{"formula": "CsBa2PCl2", "sg": "P-6m2", "xc": "GW (G₀W₀@LDA)", "calculated band gap [eV]": 2.22}
{"formula": "HfNiSi2", "sg": "Pmn21", "xc": "DFT (PBEsol)", "lattice constant a [Å]": 3.831, "lattice constant b [Å]": 5.615, "lattice constant c [Å]": 5.128, "density [g/cm³]": 8.833, "mean distance to the nearest neighbour [Å]": 2.436, "shortest distance from Ni to its first shell of neighbours [Å]": 2.347}
{"formula": "HoCoSn", "sg": "Pnma", "xc": "DFT (PBE)", "volume [Å³ per atom]": 20.2}
{"formula": "ordered Sn0.1Si0.4Ge0.5", "sg": "R3m", "case": "+1% (0001) biaxial strain", "xc": "GFN1-xTB (tight binding)", "energy relative to the unstrained cell [meV/atom]": 1.958, "mean in-plane stress, positive in tension [GPa]": 1.335}
{"formula": "tungsten disulfide (WS2)", "sg": "P63/mmc", "expt.": "a = 3.16 Å (2H), density 7.5 g/cm³ (C7)", "xc": "PBE+D3(BJ)", "lattice constant a [Å]": 3.154, "lattice constant c [Å]": 12.13, "density [g/cm³]": 7.882, "mean distance to the nearest neighbour [Å]": 2.407, "shortest distance from W to its first shell of neighbours [Å]": 2.407, "longest distance from W to its first shell of neighbours [Å]": 2.407}
{"formula": "ordered GaP0.2As0.8", "sg": "R3m", "xc": "PET-OMat-S (machine-learned potential)", "lowest optical phonon at the zone centre (negative if imaginary) [cm⁻¹]": 43.39}
{"formula": "WTaS2Se2", "sg": "P3m1", "case": "at the lattice parameters of WReS2Se2", "xc": "SCAN", "density of states within about 0.2 eV of the Fermi level [states/eV per atom]": 0.437}
{"formula": "TaMoO4", "sg": "P21/c", "xc": "DFT (PBE)", "net moment [μB per atom]": 0.49}
{"formula": "BaSrZr2O6", "sg": "P4/mmm", "case": "[001] axis strained by +2.4%, remaining dimensions unchanged", "xc": "r2SCAN meta-GGA", "remark": "doubtful", "hole mass (harmonic mean over directions) [m_e]": 1.331}
{"formula": "GeS", "sg": "F-43m", "case": "at 2 GPa", "xc": "DFT (PBE)", "remark": "doubtful: it includes the strain energy of another functional's geometry", "enthalpy relative to the rocksalt structure [meV/atom]": 346.8}
{"formula": "AlB2-type yttrium diboride", "case": "+2% (0001) biaxial strain", "xc": "DFT-LDA", "remark": "without LO-TO splitting", "top optical phonon [cm⁻¹]": 600}
{"formula": "AgAuCu3Al5", "sg": "Cm", "xc": "DFT (PBEsol)", "calculated band gap [eV]": 0.00}